Computed values

SevenNet-0 (machine-learned potential) predicts that Ag5W in R32, No. 155 has a volume of 17.9 Å³/atom.
MGGAC gives Zn2CdMgTe2Se2 in C2, No. 5 a theoretical E_g of 2.61 eV.
PBEsol gives CoReGe in P63/mmc, No. 194 a softest optical mode frequency at q = 0 (negative if unstable) of -45.61 1/cm.
r2SCAN predicts that Ni2IrPtSi2 in P3m1, No. 156 has an E_f of -0.49 eV/atom.
TASK gives Zn2Au4YLa5 in I4mm, No. 107 a density of states within about 0.4 eV of the Fermi energy of 0.638 states/eV per atom.
r2SCAN predicts that ordered CaSe0.25Te0.75 in Cmmm, No. 65 (remark: doubtful) has a conduction-band effective mass of 0.37 m_e.
PBEsol gives Nb3VC2N2 in P3m1, No. 156 an E_f of -0.75 eV/atom.
rVV10 gives PbSr3O4 in I4mm, No. 107 (remark: doubtful: the cell and its end members may not have kept one structure) an E_mix (ref. PbO and SrO, both P4/nmm) of -12.49 meV/atom.